DFT results

formula	symmetry	method	result
NaCs2GeSb2	Ibam	r²SCAN+rVV10	band center ε_5s − E_F of occupied Sb states -8.87 eV; Sb 5p electron count per atom (filled states) 4.1; band center ε_5p − E_F of occupied Sb states -2.03 eV
Rb2PaBr4Cl2	C2/m	r²SCAN+rVV10	energy above the hull (EAH) 0.0 meV atom⁻¹; cohesion energy 3.95 eV per atom; mass density 4.33 g/cm³; DFT+SOC formation energy -2.050 eV per atom
ReKRbH9	Pnma	DFT-r2SCAN	electric field gradient V_zz at Rb -4.26 ×10²¹ V/m²; η_Q(Rb) 0.08; abs(C_Q) for Rb 13.7 MHz; frequency of the uppermost Rb NQR line 6.87 MHz; electric field gradient V_zz at K 0.34 ×10²¹ V/m²; η_Q(K) 0.05
InCoLa3S7	P63	DFT-r2SCAN	ab-plane hole mass 18 mₑ; hole eff. mass (c direction) 3.8 mₑ
GaAuBa2Te5	Cmc21	r²SCAN+rVV10	avg. Bader charge (Ba) 1.39 e; avg. Bader charge (Au) -0.28 e; avg. Bader charge (Ga) 0.65 e; avg. Bader charge (Te) -0.63 e
BiPd2Sr2	C2/c	r²SCAN+rVV10	unscreened Drude plasma frequency ħω_p 2.08 eV; smallest principal value of unscreened ħω_p 1.70 eV; position of the lowest plasmon resonance 10.89 eV; solar-weighted absorptance of an optically thick sample 52 %; luminous transmittance of a 10 nm thick film 36 %; hyperbolic window width 0.00 eV
AlZn2Ir	I4/mmm	DFT-r2SCAN	electric field gradient V_zz at Zn -3.36 ×10²¹ V/m²; η_Q(Zn) 0.00; abs(C_Q) for Zn 9.91 MHz; frequency of the uppermost Zn NQR line 2.97 MHz; electric field gradient V_zz at Al 3.63 ×10²¹ V/m²; η_Q(Al) 0.00
HfPt9Ga2	P4/mmm	DFT-r2SCAN	abs(C_Q) for Ga 0.632 MHz; frequency of the uppermost Ga NQR line 0.316 MHz
Ga3Rh2Li3	R3m	DFT-r2SCAN	computed band gap 0.00 eV
C14H12MnN2O4S	P-1	r²SCAN+rVV10	electron density-of-states effective mass 9.3 mₑ; electron effective density of states (Nc) at room temperature 7.1e+20 cm⁻³; ΔE to next CB (same spin) 0.08 eV; m*_DOS,h 20 mₑ; effective valence band density of states (300 K) 2.3e+21 cm⁻³; spacing between the uppermost valence band and the next one of like spin 0.02 eV
Ga3In2Mg4	C2/m	DFT-r2SCAN	ω_p 7.55 eV; rms Fermi velocity ⟨v_F²⟩^(1/2) 11.0 ×10⁵ m/s; ρλ 10.0 ×10⁻¹⁶ Ω m²; ω_p,min 7.24 eV; maximum plasma frequency 7.72 eV; resistivity–mean free path product along the best axis 9.54 ×10⁻¹⁶ Ω m²
NbTa2TiC4	P2/m	DFT-r2SCAN	volume per atom 10.9 Å3/atom
Mn2LiRbI8	P-3	r²SCAN+U+rVV10	ω_p 1.47 eV; rms Fermi velocity ⟨v_F²⟩^(1/2) 2.25 ×10⁵ m/s; ρλ 57.0 ×10⁻¹⁶ Ω m²; ω_p,min 1.31 eV; maximum plasma frequency 1.54 eV; resistivity–mean free path product along the best axis 53.1 ×10⁻¹⁶ Ω m²
Zn13Au	C2/m	DFT-r2SCAN	imaginary part of the interband dielectric function at 0.5 eV 122; imaginary part of the interband dielectric function at 0.75 eV 88; imaginary part of the interband dielectric function at 1 eV 65; imaginary part of the interband dielectric function at 1.25 eV 70; imaginary part of the interband dielectric function at 1.5 eV 53; imaginary part of the interband dielectric function at 2 eV 39
Zn12Mg	I4/mmm	DFT-r2SCAN	reflectivity (450 nm) 82 %; reflectivity (550 nm) 81 %; reflectivity (633 nm) 80 %; reflectivity (650 nm) 80 %
K2CdC2O6	R-3m	DFT-r2SCAN	energy above the hull (EAH) 0.0 meV atom⁻¹; cohesion energy 4.92 eV per atom; mass density 3.53 g/cm³